Q: What does r2SCAN+U give for NiCo2O2(BO3) (space group Pbam)?
A: The net spin moment is 0.3 Bohr magnetons per atom.

Q: What does r2SCAN+rVV10 give for PbAgAsSe3 (space group Cm, no. 8)?
A: The mass density is 7.16 g/cc, the energy relative to competing phases is 53 meV per atom and the cohesive energy per atom is 3.17 eV atom⁻¹.

Task: estimate the r2SCAN+U+rVV10 result for WF3 (tungsten(III) fluoride) (space group R-3c, no. 167).
Answer: highest magnetic moment on any atom 1.50 μ_B, net magnetization 0.00 T and energy advantage of parallel spin alignment over the best alternative arrangement -8 meV per magnetic atom

Task: estimate the r2SCAN+U result for RaThTi2O6 (space group P21).
Answer: mass density 8.11 g/cc and energy relative to competing phases 29 meV per atom